Simulation summary

1. HfS2Br2 (C2/m): PET-OMAD-S+D3(BJ) (machine-learned potential) (remark: without LO-TO splitting) top optical phonon 541 cm⁻¹